Relaxed structures from a DFT study of a Si vacancy near the interface of SiO2 on 4H-SiC(11-20)

They can include metastable forms and reference structures, such as a clean host or a free molecule. Learned potentials proposed many of the starting structures, and made any amorphous part.

A periodic cell (C160H8O114Si211, charge -4), relaxed in HSE06:
493
Lattice="10.6618 10.0772 0 -10.6618 10.0772 0 0.455 0.5969 26.1351" pbc="T T T"
C -2.555 12.191 0.534
C 8.104 12.19 0.541
C -4.245 9.517 0.622
C 6.416 9.518 0.622
Si -7.86 10.226 0.644
Si 2.8 10.225 0.64
C -7.838 12.15 0.594
C 2.825 12.151 0.595
Si 4.573 5.183 0.745
C -6.111 7.074 0.668
C 4.552 7.073 0.668
Si -4.317 7.619 0.682
Si 6.345 7.618 0.681
Si -2.544 10.285 0.735
Si 8.118 10.283 0.738
Si 4.572 15.264 0.745
Si 1.023 2.632 0.788
C 0.935 4.528 0.795
C -4.325 4.594 0.84
Si -0.739 5.348 0.814
C -0.612 7.218 0.751
C -9.583 9.512 0.762
C 1.079 9.51 0.76
Si 1.023 12.711 0.786
Si -4.332 12.802 0.775
Si 6.33 12.801 0.79
C 0.936 14.607 0.792
C -4.323 14.673 0.833
Si -0.739 15.426 0.812
C -0.611 17.297 0.752
Si 1.175 7.666 0.91
Si 1.175 17.746 0.91
Si 0.129 0.167 2.244
Si -1.641 2.725 2.16
C -3.389 7.104 2.23
C 7.274 7.106 2.227
C -6.987 9.614 2.204
C 3.674 9.611 2.201
C -1.645 9.654 2.235
C 9.017 9.655 2.239
Si -5.21 10.223 2.178
Si 0.127 10.243 2.24
Si 5.448 10.22 2.176
C -5.2 12.109 2.241
Si -6.963 12.738 2.204
Si 3.696 12.741 2.201
Si -1.642 12.802 2.159
C 0.118 2.051 2.269
C 3.685 4.546 2.251
C -1.635 4.616 2.284
Si -3.411 5.223 2.333
Si 1.914 5.154 2.312
Si -6.941 7.712 2.268
Si 3.721 7.706 2.268
Si -1.614 7.769 2.253
C 0.121 12.128 2.265
C 5.459 12.108 2.263
C 3.684 14.625 2.251
C -1.633 14.695 2.28
Si 1.911 15.236 2.308
Si -3.411 15.298 2.332
Si -1.613 17.844 2.254
C 1.985 7.026 2.382
C 1.986 17.106 2.382
C -4.305 9.613 3.728
C 6.356 9.611 3.726
C -7.87 12.133 3.742
C 2.794 12.131 3.74
C -2.526 12.162 3.715
C 8.127 12.16 3.721
Si 1.014 2.673 3.812
C -4.314 4.566 3.821
C 1.016 4.556 3.828
Si -0.749 5.209 3.827
Si 4.581 5.189 3.806
C -6.047 7.097 3.78
C -0.744 7.109 3.788
C 4.614 7.093 3.78
Si -4.281 7.735 3.783
Si 1.038 7.714 3.841
Si 6.381 7.724 3.781
C -9.632 9.606 3.771
C 1.029 9.604 3.767
Si -7.856 10.244 3.772
Si 2.799 10.238 3.762
Si -2.536 10.271 3.775
Si 8.125 10.266 3.775
Si -4.312 12.755 3.782
Si 1.01 12.752 3.808
Si 6.349 12.755 3.793
C -4.31 14.647 3.815
C 1.018 14.635 3.824
Si -0.753 15.284 3.829
Si 4.579 15.277 3.799
C -0.743 17.188 3.788
Si 1.038 17.794 3.841
Si 0.133 0.164 5.325
C 0.11 2.053 5.321
Si -1.651 2.687 5.301
C -1.647 4.572 5.335
C 3.688 4.569 5.324
Si -3.419 5.204 5.349
C -3.406 7.092 5.309
C 7.256 7.098 5.305
Si -6.958 7.729 5.326
Si -1.639 7.733 5.329
Si 3.703 7.714 5.326
C -6.969 9.613 5.3
C -1.647 9.619 5.296
C 3.688 9.607 5.29
C 9.012 9.619 5.301
Si 0.129 10.242 5.321
Si 5.461 10.24 5.295
Si -5.19 10.259 5.316
C -5.187 12.142 5.276
C 0.13 12.131 5.319
C 5.465 12.133 5.311
Si -6.967 12.749 5.32
Si -1.654 12.76 5.316
Si 3.689 12.757 5.298
C 3.689 14.646 5.318
C -1.643 14.652 5.334
Si -1.639 17.802 5.331
Si 1.92 5.194 5.359
C 1.924 7.093 5.352
Si -3.426 15.27 5.364
Si 1.914 15.279 5.353
C 1.928 17.174 5.35
C -6.075 7.091 6.843
C -0.749 7.095 6.85
C 4.587 7.097 6.845
C -4.301 9.591 6.827
C 1.019 9.611 6.848
C 6.347 9.616 6.825
Si 2.793 10.242 6.841
Si 8.124 10.242 6.85
C -7.909 12.143 6.823
C -2.534 12.133 6.83
C 2.807 12.135 6.819
C 8.122 12.138 6.835
C -0.74 17.177 6.848
Si 1.011 2.682 6.866
C -4.311 4.566 6.868
C 1.016 4.571 6.874
Si -0.749 5.205 6.871
Si 4.59 5.188 6.881
Si -4.299 7.73 6.854
Si 1.025 7.724 6.879
Si 6.366 7.72 6.853
C -9.639 9.612 6.851
Si -2.543 10.248 6.858
Si -7.852 10.258 6.862
Si -4.335 12.737 6.906
Si 1.027 12.759 6.863
Si 6.347 12.756 6.862
C -4.308 14.645 6.867
C 1.026 14.648 6.866
Si -0.76 15.274 6.883
Si 4.578 15.28 6.863
Si 1.029 17.801 6.879
C -5.306 12.055 8.215
C 7.268 7.113 8.349
C 0.121 2.062 8.405
Si -1.647 2.682 8.39
C -1.644 4.569 8.392
C 3.686 4.566 8.391
Si -3.416 5.206 8.402
Si 1.932 5.195 8.412
C -3.413 7.09 8.379
C 1.912 7.098 8.397
Si -6.97 7.725 8.384
Si -1.643 7.732 8.388
Si 3.689 7.72 8.386
C -6.985 9.588 8.381
C -1.652 9.595 8.368
C 3.678 9.614 8.369
C 9.018 9.619 8.376
Si 5.457 10.23 8.383
Si -5.203 10.292 8.383
Si 0.105 10.262 8.395
C 0.155 12.147 8.371
C 5.455 12.13 8.39
Si -6.931 12.735 8.382
Si -1.672 12.741 8.428
Si 3.677 12.753 8.376
C -1.639 14.648 8.388
C 3.687 14.641 8.387
Si -3.438 15.254 8.441
Si 1.907 15.274 8.41
C 1.917 17.167 8.398
Si -1.643 17.801 8.384
Si 0.131 20.324 8.396
C -4.306 4.562 9.931
C 1.027 4.571 9.942
Si -0.74 5.204 9.921
Si 4.633 5.17 9.928
C -6.069 7.082 9.895
C -0.743 7.095 9.916
C 4.558 7.106 9.895
Si 1.025 7.73 9.931
Si 6.364 7.653 9.912
Si -4.299 7.753 9.912
C -9.65 9.616 9.928
C -4.318 9.612 9.916
C 1.004 9.621 9.928
C 6.343 9.591 9.912
Si -7.857 10.239 9.917
Si 2.779 10.239 9.914
Si 8.114 10.232 9.913
Si -2.546 10.299 9.916
C -7.875 12.125 9.906
C -2.345 12.061 9.915
C 2.783 12.131 9.899
C 8.111 12.133 9.918
Si 6.34 12.755 9.934
C 1.024 14.645 9.941
C -4.301 14.831 9.934
Si -0.765 15.27 9.921
Si 4.583 15.277 9.924
C -0.742 17.177 9.916
Si 1.025 17.802 9.929
Si 1.034 2.681 9.952
Si 0.991 12.754 9.951
C -1.632 4.57 11.449
C -3.382 7.087 11.433
Si -6.96 7.715 11.415
Si 3.699 7.708 11.413
C -6.988 9.579 11.443
C 9.011 9.624 11.445
Si 5.438 10.236 11.441
Si -6.95 12.733 11.445
Si -1.693 12.743 11.413
Si 3.663 12.748 11.427
Si -3.428 15.255 11.421
C 0.1 2.079 11.507
Si -1.661 2.684 11.452
C 3.692 4.556 11.459
Si -3.406 5.204 11.456
Si 1.945 5.198 11.473
C 1.921 7.1 11.457
C 7.299 7.117 11.466
Si -1.619 7.738 11.452
C -1.659 9.599 11.455
C 3.671 9.603 11.452
Si -5.216 10.297 11.463
Si 0.094 10.273 11.466
C 5.44 12.134 11.474
C 0.128 12.166 11.541
C -1.628 14.65 11.453
C 3.693 14.63 11.456
Si 1.921 15.279 11.469
C 1.927 17.169 11.453
Si -1.617 17.809 11.456
Si 0.122 20.336 11.464
C -5.34 12.045 11.729
C -6.009 7.027 12.887
C 4.652 7.036 12.887
Si -4.271 7.74 12.937
Si 6.39 7.734 12.939
C -7.978 12.123 12.921
C 2.744 12.108 12.915
Si -0.722 15.297 12.945
C -4.287 4.562 13.014
C 1.07 4.621 13.046
Si 4.608 5.145 12.98
Si -0.712 5.229 12.957
C -0.711 7.104 12.997
Si 1.068 7.743 12.997
C -4.34 9.596 12.982
C 0.996 9.618 13.003
C 6.299 9.631 12.983
Si -2.584 10.225 12.967
Si 2.76 10.229 12.979
Si 8.08 10.219 12.968
Si -7.882 10.252 12.961
C -2.578 12.114 12.998
C 8.075 12.119 12.985
Si -4.353 12.747 13.027
Si 6.323 12.757 13.025
C -4.282 14.647 13.014
C 1.083 14.698 13.05
Si 4.596 15.235 12.99
C -0.701 17.186 12.998
Si 1.073 17.823 12.995
C 1.002 19.698 13
Si 0.998 2.723 13.064
Si 1.021 12.797 13.06
Si -1.703 2.728 14.43
Si -6.796 7.695 14.371
Si 3.861 7.676 14.375
Si -7.085 12.667 14.41
Si 3.571 12.669 14.424
Si -1.69 12.8 14.419
C -1.632 4.607 14.468
Si -3.38 5.303 14.485
C -3.399 7.154 14.496
C 2.075 7.206 14.524
C 7.261 7.157 14.502
Si -1.643 7.705 14.508
C -6.938 9.532 14.461
C 3.715 9.521 14.477
C -1.673 9.555 14.461
C 8.984 9.552 14.451
Si 0.031 10.219 14.497
Si 10.692 10.216 14.487
Si -5.208 10.252 14.533
C -1.626 14.686 14.47
Si -3.39 15.365 14.47
C 2.083 17.29 14.519
Si -1.643 17.772 14.506
C 0.026 2.036 14.589
C 3.724 4.503 14.583
Si 1.997 5.319 14.58
Si 5.442 10.22 14.56
C -5.292 12.149 14.621
C 0.066 12.118 14.595
C 5.356 12.117 14.563
C 3.724 14.574 14.581
Si 1.989 15.41 14.578
H -2.169 9.933 15.361
H 8.489 9.93 15.352
H -7.794 12.194 15.62
H 2.885 12.166 15.631
O -5.905 7.274 15.721
O 4.755 7.277 15.728
O 0.959 5.063 15.816
O -0.965 6.924 15.842
O -7.602 9.494 15.774
O -4.474 9.48 15.816
O 3.057 9.483 15.788
O 6.196 9.472 15.825
O -4.235 15.07 15.846
O 0.964 15.152 15.817
O -0.964 17.006 15.845
O 0.557 19.548 15.849
O -4.231 5.008 15.854
Si -0.645 5.319 15.886
Si -4.374 7.845 15.938
Si 6.291 7.824 15.945
Si 1.784 8.414 15.93
O 0.562 9.47 15.858
O 5.476 12.771 15.861
Si -0.647 15.398 15.883
Si 1.792 18.504 15.922
O 0.31 2.432 15.983
O -2.195 12.426 15.965
O 8.426 12.435 15.963
O 0.349 12.513 15.988
O -5.24 12.753 15.964
Si -5.681 14.347 15.979
Si 4.989 14.358 15.961
Si -0.996 2.828 16.918
Si -0.964 12.906 16.915
O -1.061 4.443 17.206
O -1.043 14.521 17.208
O 1.67 7.637 17.343
O 1.679 17.728 17.336
O 4.361 4.653 17.427
O -3.746 7.521 17.42
O 6.917 7.513 17.429
O 4.368 14.672 17.417
O -1.007 2.105 18.335
O -0.961 12.185 18.335
Si 1.72 7.809 18.932
Si -3.512 8.138 18.898
Si 7.148 8.136 18.904
Si 1.724 17.89 18.926
O -2.069 8.887 18.987
O 8.59 8.888 18.99
Si -6.113 14.377 18.969
Si 4.555 14.358 18.97
O 3.292 8.047 19.245
O -7.369 8.055 19.248
O -4.813 9.071 19.174
O 5.846 9.07 19.171
O -6.651 12.907 19.287
O 4.017 12.893 19.304
O 0.617 8.926 19.353
O -4.556 14.424 19.38
O 6.112 14.409 19.375
O 0.614 18.998 19.352
O 3.698 10.442 19.628
O -6.959 10.453 19.625
O 1.389 6.49 19.826
O 1.395 16.563 19.81
Si -1.348 2.139 19.9
O 3.731 5.322 19.894
Si -6.266 9.045 19.866
Si 4.394 9.036 19.866
Si -1.337 12.222 19.891
O 3.737 15.399 19.872
Si -0.836 9.232 19.997
Si -0.836 19.304 19.999
O -3.471 7.088 20.124
O 7.186 7.094 20.136
O -2.885 12.568 20.144
Si -7.348 11.848 20.247
O 7.768 12.552 20.177
O 1.726 2.027 20.266
Si 3.311 11.834 20.258
O 1.725 12.097 20.27
O -0.98 10.766 20.444
O 9.69 10.762 20.445
O -0.489 3.221 20.733
O -0.486 13.3 20.738
Si -3.785 13.796 20.651
Si 6.871 13.791 20.661
Si 2.457 5.728 20.783
Si 2.464 15.803 20.768
Si 0.992 3.008 21.317
O -2.934 4.892 21.337
Si 0.996 13.086 21.316
O -2.928 14.971 21.334
O 1.73 4.437 21.408
O -0.927 8.451 21.401
O -6.086 8.685 21.432
O 4.578 8.673 21.43
O 1.743 14.511 21.396
O -0.929 18.522 21.402
Si -3.492 6.382 21.573
Si -3.493 16.456 21.581
O -6.917 11.878 21.801
O 3.742 11.859 21.811
O -4.828 13.328 21.768
O 5.812 13.338 21.771
O 3.014 6.632 22.011
O 3.02 16.709 21.995
O -5.007 6.401 22.152
O 5.653 6.391 22.16
Si -6.263 7.394 22.387
Si 4.399 7.388 22.393
O -2.552 7.037 22.709
Si -5.646 12.302 22.683
Si 5.012 12.298 22.688
O -2.555 17.113 22.717
O 1.018 2.333 22.796
Si -1.67 8.381 22.826
O 1.025 12.414 22.795
Si -1.669 18.455 22.828
O -4.746 11.024 23.016
O 5.923 11.027 23.013
O -2.668 9.6 23.145
O 7.998 9.602 23.145
O -6.278 7.891 23.917
O 4.39 7.892 23.92
O -0.534 8.291 23.978
Si -3.456 10.756 23.955
Si 7.21 10.756 23.956
O -2.568 12.114 23.953
O 8.097 12.113 23.959
O -6.134 12.996 24.04
O 4.528 12.989 24.048
O -0.532 18.369 23.98
O -0.615 3.778 24.074
O -0.613 13.854 24.072
Si 0.866 3.147 24.185
Si 0.868 13.226 24.184
O 2.23 4.03 24.361
O 2.233 14.111 24.36
O -3.058 4.562 24.465
O -3.052 14.644 24.457
Si -2.005 3.31 24.79
Si -2.006 13.386 24.785
Si 3.642 3.666 25.15
Si 3.641 13.744 25.151
Si -6.704 8.346 25.401
Si 3.959 8.344 25.402
Si -0.363 8.976 25.43
O -4.173 10.476 25.403
O 6.489 10.477 25.403
Si -0.361 19.054 25.431
Si -2.89 5.787 25.544
O -3.214 7.404 25.484
O 7.451 7.409 25.481
O -6.792 9.982 25.498
O 3.871 9.981 25.497
O -1.519 10.108 25.54
O 9.143 10.108 25.543
Si -2.888 15.867 25.54
O 0.769 2.455 25.644
O 4.324 5.09 25.552
O 0.96 9.953 25.552
O 0.776 12.531 25.641
O 4.327 15.167 25.552
O 0.96 20.033 25.554
O -1.282 5.64 25.71
O 2.469 7.744 25.718
H -4.628 12.989 25.72
H 6.021 12.974 25.749
O -1.278 15.724 25.705
O 2.468 17.822 25.718
H 1.915 5.526 26.063
H 1.916 15.606 26.059
